Computed values

Within r²SCAN, hexagonal SnMn₃ (P6₃/mmc) is found to have a magnetic moment of 2.3 μB/atom.